Calculated properties

hexagonal Y3RuAl3Sn2(10-10) surface (P-62m, No. 189), film thickness 6.2 Å by DFT-HSE06 -> computed bandgap energy 0.00 eV